Computed values

C15H13Cl2NO2 (P-1) by r2SCAN+rVV10 -> principal EFG component V<sub>zz</sub> at the N site -9.95 ×10²¹ V/m², (V<sub>xx</sub> − V<sub>yy</sub>)/V<sub>zz</sub> at the N site 0.28, modulus of the nitrogen nuclear quadrupole coupling e²Qq/h 4.92 MHz, maximum nitrogen nuclear quadrupole resonance (NQR) frequency 4.04 MHz
Cl6 Sr2 V1 (P2<sub>1</sub>/c) by r2SCAN+U+rVV10 -> calculated minimum direct band gap 3.37 eV
Li1 Nb10 O18 (P2<sub>1</sub>/c) by r²SCAN -> niobium 4d density of states at the Fermi energy per eV per niobium atom 0.57, oxygen 2p density of states at the Fermi energy per eV per oxygen atom 0.042
Ge1 Nb3 S6 (P6<sub>3</sub>/mcm) by r²SCAN -> number of electrons in occupied 4s states per Ge atom 1.9, centroid of the occupied Ge 4s PDOS (E<sub>F</sub> = 0) -6.79 eV, number of electrons in occupied 4p states per Ge atom 1.8, number of electrons in occupied 4d states per Nb atom 4.1, number of electrons in occupied 3p states per S atom 4.4, centroid of the occupied S 3p PDOS (E<sub>F</sub> = 0) -3.63 eV
Sr3Fe3SbSi2O14 (P321) by r2SCAN+U -> bulk elastic modulus 102 GPa
Ca2 Ga12 Pt7 (P-6) by r²SCAN -> bulk elastic modulus 123 GPa
Al1 Mn2 Ru3 (Cmmm) by r²SCAN -> d(log moment)/d(log volume) 1.00, hydrostatic bulk modulus 212 GPa
RbLuTe2 (P63/mmc) by r2SCAN+SOC -> r2SCAN-calculated gap including spin-orbit effects 1.39 eV
Al6 Hf1 Nb1 (P4/mmm) by r²SCAN -> bulk elastic modulus 125 GPa
Sb1 Ti1 Zr1 (Pnma) by r²SCAN -> formation energy per atom -0.73 eV per atom
Cm<sub>2</sub>Sb (I4/mmm) by r2SCAN+rVV10 -> electronic DOS at the Fermi energy 0.63 per eV per atom
Cs2 F7 Pb2 Tl1 (C2/m) by HSE06 -> calculated minimum direct band gap 4.33 eV, calculated E<sub>g</sub> (with SOC) 3.81 eV, calculated smallest direct gap including spin–orbit coupling (SOC) 4.03 eV